We ran RPBE//r2SCAN+rVV10 on the ligand transfer F* + Al(CH3)3 → CH3* + AlF(CH3)2, which hands CH3 to a top Si atom (originally bonded to 3 O and 1 F) on a-SiO$_2$ with 4.1 F/nm² (1.45 nm² cell) (remark: r2SCAN+rVV10 missed its lab check on barriers; one patch of a glass that a learned potential made) and found that its intrinsic barrier from the adsorbed state is 0.89 eV, its relative energy of the transition state, with the separated reactants as zero is 1.13 eV, its reverse barrier from the adsorbed products is 1.75 eV and its highest overall barrier between any state and a later state, with the desorption step counted is 1.13 eV.